Calculated properties

Formula	System	Method	Remark	Enthalpy minus the summed enthalpies of the isolated reactants, all at 298 K [kJ mol⁻¹]
reactant complex of the gas-phase protolysis Ir(Me-amd)(CO)2 + CH3OH → Ir(CH3O)(CO)2 + HMe-amd	singlet; HMe-amd: N,N'-dimethylacetamidine, Me-amd: N,N'-dimethylacetamidinate	r2SCAN-D4//ωB97X-D3(BJ)	not checked against measurements	-28.9
reactant complex of the gas-phase reaction Hf(CH3CH(CH3)O)4 + SiH3NHSiH3 → Hf(CH3CH(CH3)O)3(N(SiH3)2) + CH3CH(CH3)OH	singlet; second reactant: a molecular model of an imide bridge; surface modeled: silicon nitride	r2SCAN-D4//ωB97X-D3(BJ)	not checked against measurements	-52.2
the reactant complex of the gas-phase oxidative addition Ni(PF3)3 + CH3CH2I → Ni(C2H5)I(PF3)3	singlet	PW6B95-D3(BJ)//ωB97X-D3(BJ) (ωB97X-V for some structures)	not checked against measurements	-82.1
the reactant complex of the gas-phase abstraction Ir(Me-amd)(CO)2 + CH3 → Ir(CH3NC(CH3)NCH2)(CO)2 + CH4	doublet; Me-amd: N,N'-dimethylacetamidinate	PBE0-D3(BJ)//ωB97X-D3(BJ)	not checked against measurements	-7.2
association complex formed by Ir(CH$_2$CHCH$_2$)(CO)$_3$ and Zn(C$_2$H$_5$)$_2$ in the gas phase before they exchange ligands to yield Ir(C$_2$H$_5$)(CO)$_3$ and Zn(CH$_2$CHCH$_2$)(C$_2$H$_5$)	multiplicity = 1	ωB97M-V//ωB97X-D3(BJ)	not checked against measurements	-19.5
the reactant complex of the gas-phase abstraction Co(tmeda)Cl2 + O → Co(CH3N(CH2)CH2CH2N(CH3)CH3)Cl2 + OH	quartet; tmeda: tetramethylethylenediamine	r2SCAN-D4//ωB97X-D3(BJ)	not checked against measurements	-240.0
an intermediate of the gas-phase reaction Hf(CH3)2Cp2 + HOSiH2OSiH2OH → Hf(OSiH2OSiH2OH)(CH3)2Cp + CpH	singlet, whose only reacting bonds are the old H-O and the new H-C; path: direct proton transfer from the second OH; second reactant: a molecular model of a pair of neighbouring silanols; surface modeled: silica	r2SCAN-D4//ωB97X-D3(BJ)	not checked against measurements	-44.4
an intermediate of the gas-phase ligand exchange W(CH3)3Br2 + Al(CH3)3 → W(CH3)4Br + Al(CH3)2Br	doublet, with both the old and the new bonds	ωB97M-V//ωB97X-D3(BJ) (ωB97X-V for some structures)	not checked against measurements; strong spin-orbit coupling is left out	-36.6
the reactant complex of the gas-phase protolysis Ir(CH2CHCHCH2)Cp + HCl → Ir(CH2CHCHCH2)Cl + CpH	singlet	ωB97M-V//ωB97X-D3(BJ)	not checked against measurements	-31.8
reactant adduct in the vapor-phase protolysis step Ta(NH$_2$)$_2$I$_3$ + NH$_3$ → Ta(NH$_2$)$_3$I$_2$ + HI	multiplicity = 1	ωB97M-V//ωB97X-D3(BJ)	not checked against measurements	-110.5
the reactant complex of the gas-phase abstraction Al(C2H5)3 + O → Al(CH3CH)(C2H5)2 + OH	triplet	r2SCAN-D4//ωB97X-D3(BJ)	not checked against measurements	-238.6
an intermediate of the gas-phase silylation RuF5 + Si2Cl6 → Ru(SiCl3)F4 + SiCl3F	quartet, whose only reacting bonds are the old Ru-F and the new Si-F	PW6B95-D3(BJ)//ωB97X-D3(BJ)	not checked against measurements	-142.0
intermediate of the gas-phase ligand exchange Ni(tmeda)Cl2 + AlI3 → Ni(tmeda)ClI + AlClI2	triplet, with both the old and the new bonds; tmeda: tetramethylethylenediamine	PW6B95-D3(BJ)//ωB97X-D3(BJ)	not checked against measurements	-146.4
reactant complex of the gas-phase ligand exchange Ru(CH3)Cp(CO)2 + Al(CH3)3 → Ru(CH3)2(CO)2 + Al(CH3)2Cp	multiplicity = 1	PBE0-D3(BJ)//ωB97X-D3(BJ)	not checked against measurements	-31.2
reactant complex for gas-phase oxidative addition of CH$_3$CH$_2$I to Pt(PF$_3$)$_3$ to give Pt(C$_2$H$_5$)I(PF$_3$)$_3$	multiplicity = 1	ωB97M-V//ωB97X-D3(BJ)	not checked against measurements	-49.5
intermediate in the gas-phase formation of PtH$_2$(CO)$_2$ and SiH$_3$CH$_3$ from PtH(CH$_3$)(CO)$_2$ and SiH$_4$ via ligand exchange	2S+1 = 1, sole reacting bonds present: Pt–C (reactant side), Pt–H (product side)	ωB97M-V//ωB97X-D3(BJ)	not checked against measurements	2.7
RhH$_2$Cl···AlH$_2$Cl product complex formed by gas-phase ligand exchange between RhHCl$_2$ and AlH$_3$	triplet electronic state	PBE0-D3(BJ)//ωB97X-D3(BJ)	not checked against measurements	-226.3
association complex formed by ScBr$_3$ and SiCl(CH$_3$)$_3$ in the gas phase before they exchange ligands to yield ScBr$_2$Cl and SiBr(CH$_3$)$_3$	multiplicity = 1	PBE0-D3(BJ)//ωB97X-D3(BJ)	not checked against measurements	-99.2
product-side complex in the gas-phase protolytic ligand exchange Ir(NH$_2$)F$_5$ + NH$_3$ → Ir(NH$_2$)$_2$F$_4$ + HF	spin quartet	PBE0-D3(BJ)//ωB97X-D3(BJ)	not checked against measurements; strong spin-orbit coupling is left out	-115.8
reactant complex of the gas-phase ligand exchange SiH(N(CH3)2)3 + AlCl3 → SiCl(N(CH3)2)3 + AlHCl2	multiplicity = 1	r2SCAN-D4//ωB97X-D3(BJ)	not checked against measurements	-140.9
association complex formed by HfHF$_3$ and BH$_3$ in the gas phase before they exchange ligands to yield HfH$_2$F$_2$ and BH$_2$F	multiplicity = 1	PBE0-D3(BJ)//ωB97X-D3(BJ)	not checked against measurements	-212.7
product complex of the gas-phase ligand exchange Pt(MeCp)(CH3)3 + TiCl4 → Pt(MeCp)(CH3)2Cl + Ti(CH3)Cl3	multiplicity = 1	PBE0-D3(BJ)//ωB97X-D3(BJ)	not checked against measurements	34.3
reactant complex of the gas-phase oxidative addition RhCp(CO) + HBr → RhHCpBr(CO)	multiplicity = 1	PBE0-D3(BJ)//ωB97X-D3(BJ)	not checked against measurements	-79.1
post-reaction complex of the gas-phase ligand exchange MoCl$_5$ + Al(N(CH$_3$)$_2$)3 → Mo(N(CH$_3$)$_2$)Cl$_4$ + Al(N(CH$_3$)$_2$)2Cl	calculated as a doublet	PBE0-D3(BJ)//ωB97X-D3(BJ)	not checked against measurements	-232.5
the reactant complex of the gas-phase ligand exchange Ga(C2H5)F2 + Zn(C2H5)2 → Ga(C2H5)2F + Zn(C2H5)F	singlet	ωB97M-V//ωB97X-D3(BJ)	not checked against measurements	-46.8
reactant complex of the gas-phase ligand exchange Cu(dmap)2 + Al(CH3)3 → Cu(dmap)(CH3) + Al(dmap)(CH3)2	doublet; dmap: 1-dimethylamino-2-propoxide	r2SCAN-D4//ωB97X-D3(BJ)	not checked against measurements	-146.7
product complex of the gas-phase protolysis ScCp2Cl + HBr → ScCp2Br + HCl	multiplicity = 1	r2SCAN-D4//ωB97X-D3(BJ)	not checked against measurements	-50.1
the product complex of the gas-phase abstraction In(CH3)3 + O → In(CH2)(CH3)2 + OH	triplet	PBE0-D3(BJ)//ωB97X-D3(BJ)	not checked against measurements	-146.9
the reactant complex of the gas-phase oxidative addition CoH(PF3)3 + NH3 → CoH2(NH2)(PF3)3	singlet	PW6B95-D3(BJ)//ωB97X-D3(BJ)	not checked against measurements	-129.3
pre-reactive complex of the gas-phase protonolysis reaction WOCl$_4$ + CH$_3$CH(CH$_3$)OH -> WO(CH$_3$CH(CH$_3$)O)Cl$_3$ + HCl	multiplicity = 1	PW6B95-D3(BJ)//ωB97X-D3(BJ)	not checked against measurements	-77.7
association complex formed by WHF$_5$ and BH$_3$ in the gas phase before they exchange ligands to yield WH$_2$F$_4$ and BH$_2$F	multiplicity = 1	PW6B95-D3(BJ)//ωB97X-D3(BJ)	not checked against measurements	-117.7
reactant complex of the gas-phase oxidative addition Cu(hfac) + NH3 → CuH(hfac)(NH2)	singlet; hfac: hexafluoroacetylacetonate	r2SCAN-D4//ωB97X-D3(BJ)	not checked against measurements	-144.8